Simulation summary

rVV10 predicts that a freestanding sheet of monoclinic MnSn₂O₂Cl₂ [C2/m] (1-layer-thick film) (remark: not the ground state) has a net moment of 0.7 μB per atom.